DFT results

When the InSbTe4 (010) surface in C2/m (slab thickness = 8.6 Å) is calculated with DFT-LDA, the work function is 4.99 eV.

When the (100) surface of Zr2ZnIn in I4/mmm (6.5 Å film) is calculated with BEEF-vdW, the work function is 3.88 eV.

We ran r2SCAN meta-GGA on the CaNiSi2 (001) surface in Cmcm (slab thickness = 7.8 Å) and found that its work function is 4.08 eV.

We ran HISS on a (100)-oriented film of SrLa4Pt4 (thickness ≈ 10 Å, indices referred to the ordered cell, Y substituted for the outermost La) and found that its work function is 3.09 eV.

When the Sr2PdGa10 (101) surface in I4/mmm (slab thickness = 12.9 Å) is calculated with vdW-DF2, the work function is 3.86 eV.

We ran HSE06 hybrid DFT on the Ag6Al (11-20) surface in R-3 (slab thickness = 3.8 Å) (remark: doubtful) and found that its work function is 4.28 eV.

In the lab, Ag (Fm-3m) shows a work function of 4.52 eV. When the hcp metallic silver (10-11) surface (slab thickness = 6.6 Å) is calculated with BLYP, the work function is 4.03 eV.

When the ZrMoSi (010) surface in Pnma (slab thickness = 3.5 Å) is calculated with vdW-DF-C09, the work function is 3.53 eV.

We ran TASK on the Hf2CrIn (110) surface in P4/mmm (slab thickness = 4.6 Å) (remark: doubtful: the cells may be in different spin or electronic states, so their differences needn't come from the stated change) and found that its work function is 3.96 eV.

We ran DFT-LDA on the TiCuSb (001) surface in I4/mmm (slab thickness = 6.7 Å) and found that its work function is 3.97 eV.

We ran DFT (PBEsol) on the WMoGe2 (11-20) surface in P-6m2 (slab thickness = 7.9 Å) and found that its work function is 4.47 eV.

When the MgLaZnIn2 (100) surface in I-4m2 (slab thickness = 4.5 Å) is calculated with HISS, the work function is 3.63 eV.

When the Sc2ZnN (110) surface in Cmcm (slab thickness = 9.3 Å) is calculated with HSE12s, the work function is 2.77 eV.

When a (010)-oriented film of Ta2NbAsP2 (~15 Å thick ({10-10} of the parent hexagonal lattice)) is calculated with HSE06 hybrid DFT, the work function is 4.07 eV.

When the (110) surface of Y3Ru2Ni in P4/mmm (9.5 Å film) is calculated with HSE06 hybrid DFT, the work function is 3.42 eV.

We ran r2SCAN meta-GGA on the VW3Cr4 (110) surface in P4/mmm (slab thickness = 6.3 Å) and found that its work function is 4.93 eV.